Simulation summary

solid Ti(C12H28N2Si2)2 (C12H28N2Si2 has SMILES C[Si](C)(C)[N-]C1CCCCC1[N-][Si](C)(C)C), molecular crystal, space group P31, 3 formula units per primitive cell, hypothetical packing copied from the Zr analogue
functional: r²SCAN-D4//rev-vdW-DF2
remark: the same calculation in rev-vdW-DF2 missed its lab check on differences between like compounds
static sublimation energy without vibrational contributions: 123.9 kJ/mol
heat of sublimation at 298 K (approximated as static energy − 2RT): 119.0 kJ/mol
D4 dispersion correction to the static sublimation energy: 97.1 kJ/mol

cyclo[C(CH3)CH2CH2CH2CH2]* + * → cyclo[C(CH3)CH2CH2CH2CH]* + H* on Al-terminated ZrAl3(110) in the D0_23 structure
functional: rev-vdW-DF2
d(C–H) at the transition state for the bond being cleaved: 1.61 angstrom
modulus of the imaginary harmonic frequency of the transition structure on a rigid slab: 808 cm-1
transition-state net Bader charge of the adsorbate: -0.85 e
zero-point energy correction to the forward activation energy: -0.17 eV

one V atom on a substrate-free 1T-PtS2 single layer with an isolated S vacancy in the upper atomic plane of S
functional: rev-vdW-DF2 on r²SCAN+rVV10 geometries
remark: the same calculation in r2SCAN+rVV10 missed its lab check; a lower state that displaces an atom of the sheet isn't counted
E_b at the lowest-energy site, relative to the free atom (positive = bound): 4.81 eV

orthorhombic (Pca2_1) HfO2(111) ferroelectric capacitor with Ru(0001) electrodes at zero bias, 6 cation planes thick, hcp Ru strained to fit the film, abrupt single-domain model, polarization counted from cubic fluorite, with 1 O removed for each outermost cation at its top interface, polarized away from the top interface, planes counted from the interface that the polarization points away from
functional: r²SCAN+rVV10
remark: not checked against measurements
electronic density of states D(E_F) in cation layer 1: 0.26 per eV per cation
electronic density of states D(E_F) in cation layer 2: 0.0099 per eV per cation
electronic density of states D(E_F) in cation layer 3: 0.00046 per eV per cation
electronic density of states D(E_F) in cation layer 4: 0.00040 per eV per cation
electronic density of states D(E_F) in cation layer 5: 0.0070 per eV per cation
electronic density of states D(E_F) in cation layer 6: 0.15 per eV per cation

AlRu [Pm-3m], C-O interstitial pair, CsCl type structure, 108-site supercell, 2.49 Å apart, sharing 1 host neighbour, C beside 2 Al and 4 Ru, O beside 2 Al and 2 Ru
functional: PBEsol on rescaled r²SCAN geometries
remark: not checked against measurements
binding energy of the complex (positive if association is favoured): -0.706 eV

Ge [Fd-3m], ordered substitutional alloy with Al occupying 1/16 of the Ge sites, neutral Ge15Al cell of symmetry F-43m, in shear on (111) along [11-2], other stresses relaxed
functional: r²SCAN
normal strain ε_n across the shear plane at γ = 21%: 0.0 %
normal strain ε_n across the shear plane at γ = 24.5%: -0.1 %
normal strain ε_n across the shear plane at γ = 28%: -0.2 %
normal strain ε_n across the shear plane at γ = 31.5%: -0.3 %
normal strain ε_n across the shear plane at γ = 35%: -0.5 %

anatase TiO2 co-doped with 1 Dy on Ti and 1 F on O sites per 16 formula units, lowest arrangement found, stress-free, space group Pm, the ideal anatase cell's axes a ≤ b
functional: PBEsol on r²SCAN+rVV10 geometries
remark: not checked against measurements; functionals give different space groups
average Born effective charge of O along the a axis: -3.06 e
⟨Z*_bb⟩ of O: -3.22 e
mean Z*_cc(O): -2.81 e
average Born effective charge of F along the a axis: -3.50 e
⟨Z*_bb⟩ of F: -0.87 e
mean Z*_cc(F): -0.94 e

gaseous SnMe3(NiPr2), name: (diisopropylamido)trimethyltin
functional: ωB97M-V//ωB97X-D3(BJ)
remark: the ion is at best metastable
Sn 5p contribution to the orbital occupied by the extra electron at the optimized anion geometry: 32 %
Sn 5s contribution to the orbital occupied by the extra electron at the optimized anion geometry: 18 %
N 2p contribution to the orbital occupied by the extra electron at the optimized anion geometry: 16 %
C 2p contribution to the orbital occupied by the extra electron at the optimized anion geometry: 15 %
H 1s contribution to the orbital occupied by the extra electron at the optimized anion geometry: 5 %
C 2s contribution to the orbital occupied by the extra electron at the optimized anion geometry: 5 %

reaction MoCp(CO)2(NO)* → Mo(cyclo[CCHCHCHCH])(CO)2(NO)* + H* on Mo(321) precovered with 10.8 O per nm², 1.67 nm² cell
functional: r²SCAN+rVV10//rev-vdW-DF2
remark: the same calculation in rev-vdW-DF2 missed its lab check on clean surfaces' barriers; the barrier may be too high, as the path starts above the reactants' lowest state
E_a from the adsorbed reactant: 2.08 eV
TS energy vs. gas-phase reactant: -1.56 eV
ΔΔE_TS (covered − clean, each vs. gas phase): 4.19 eV

monoclinic Ga2O3, gallium-site mercury (Hg_Ga), charge 0, spin 1/2, on the Ga site with 6 O at a mean 2.00 Å, about C1 symmetry, nucleus: O with 3 Ga at 1.87 to 2.10 Å and 1 Hg at 2.23 Å, 2.23 Å from the atom with the most spin
functional: HSE06
spin-up minus spin-down p occupation in the atom's PAW sphere: 0.126 electrons

InAlP2 [P-4m2], interstitial Pd
functional: G₀W₀@r²SCAN + r²SCAN relaxation energies
remark: a lower state may be missing; less sure for a partly filled d or f shell; not converged with the cell's size; not checked against measurements
trap level E_t − E_v (+/0): 0.20 eV

cleavage of the Si-C bond in SiF3-CH2Cl by aqueous F⁻, a cluster model for as-deposited and plasma-treated low-k dielectrics, 3 further explicit waters, etchant at 1 mol/L, associative path
functional: r²SCAN-D4/SMD//B3LYP-D4
remark: this method missed its lab check; no saddle was found, so a constrained structure stands in for it
G(TS1) − G(separated reactants) for Si–F formation at 25 °C: 26.5 kJ/mol

ZrO2(-111) (monoclinic), bare then modified, O ⟶ 2 F at 6.8 nm⁻², recoil ejection of ZrF from the surface, kick along the outward normal to the group ZrF as a whole with ligands that it shared with its neighbours, which has 4 Zr-O, 3 Zr-F and 1 F-Zr bonds to the surface and whose Zr lies 2.95 Å below the highest atom, 1.33 nm² cell at 0 K, one trajectory after a recoil of 14.21 eV, the departing fragment being the kicked atoms with any ligands that hung on them, less any that have broken away
functional: r²SCAN molecular dynamics
remark: may be off, as the trajectory didn't conserve energy well
force pulling the departing fragment back at t = 10.39 fs: 5.78 eV/Å
force pulling the departing fragment back at t = 22.52 fs: 5.40 eV/Å
force pulling the departing fragment back at t = 36.25 fs: 3.86 eV/Å
force pulling the departing fragment back at t = 50.49 fs: 2.26 eV/Å
force pulling the departing fragment back at t = 67.66 fs: 2.01 eV/Å
force pulling the departing fragment back at t = 86.18 fs: 1.79 eV/Å

a-In–Ga–Zn–O with cation ratio In:Ga:Zn = 2:1:2, O atom (bonded to 3 In and 1 Zn; 2.73 Å from the defect) at an O vacancy holding one H (charge +1; as H on metal; the missing O was bonded to 2 In and 1 Zn; nearest metals In at 2.0 Å, Zn at 2.1 Å, In at 2.1 Å, Zn at 2.9 Å and Ga at 3.6 Å)
functional: HSE06 on r²SCAN geometries
remark: such values missed their lab check; a learned potential made the glass
¹⁷O quadrupole coupling constant (C_Q): -1.85 MHz

cation-anion co-doped Hf0.5Zr0.5O2 (Sc on 6.25% of metal sites, H on 3.12% of anion sites) in the antipolar orthorhombic Pbca phase, stress-free, one quasi-random Hf15Zr15Sc2O62H2 cell
functional: r²SCAN+rVV10
remark: not checked against measurements
relative energy with respect to the ferroelectric Pca2_1 phase: -12.6 meV per formula unit

5-layer stack of InSe in AbbA BccB AbbA CaaC AbbA stacking, sites lettered from the bottom, anions in capitals
functional: HSE06-D3(BJ) on r²SCAN+rVV10 geometries
remark: not checked against measurements
change in electrostatic potential from the bottom vacuum to the top vacuum: -0.6 mV
OOP 2D polarization (positive when pointing up): -0.005 pC/m